- SiH2CH3 adsorbed on the mixed nickel/silicon-terminated (111) face of NiSi already covered with 6.9 chlorine atoms per square nanometer, 1.16 nm² cell: rev-vdW-DF2 shortest bond from adsorbate Si to surface Si 2.35 Å, shortest bond from adsorbate Si to surface Ni 2.41 Å, shortest bond from adsorbate H to surface Ni 1.60 Å, C-H bond length within the adsorbate 1.10 Å, C-Si bond length within the adsorbate 1.87 Å, longest Si-H bond length within the adsorbate 1.61 Å
- adsorbed SiH3SiH2SiH2 on Si-terminated NbSi2(10-12) carrying 5.2 pre-adsorbed I per nm², 1.53 nm² cell: rev-vdW-DF2 (remark: the layer rearranges into a higher form than its reference, and a lower one may exist) shortest bond from adsorbate Si to surface Si 2.32 Å, shortest bond from adsorbate Si to surface Nb 2.95 Å, shortest bond from adsorbate H to surface Nb 2.06 Å, longest Si-H bond length within the adsorbate 1.60 Å, longest Si-Si bond length within the adsorbate 2.36 Å
- SiIOH on a tetragonal MoSi2(110) surface terminated by both Mo and Si atoms: rev-vdW-DF2 (remark: some starts fell apart, so it may be short-lived) shortest bond from adsorbate Si to surface Si 2.40 Å, shortest bond from adsorbate Si to surface Mo 2.46 Å, shortest bond from adsorbate I to surface Mo 2.88 Å, O-H bond length within the adsorbate 0.97 Å, O-Si bond length within the adsorbate 1.66 Å, Si-I bond length within the adsorbate 2.82 Å
- adsorbed SiH3SiH2 on Si-terminated Mo3Si(110) carrying 17.7 pre-adsorbed F per nm², 1.35 nm² cell: rev-vdW-DF2 (remark: the surface itself rearranges; the layer rearranges into a higher form than its reference, and a lower one may exist; an adsorbed state may be short-lived) shortest bond from adsorbate Si to surface Si 2.46 Å, longest Si-H bond length within the adsorbate 1.50 Å, Si-Si bond length within the adsorbate 2.35 Å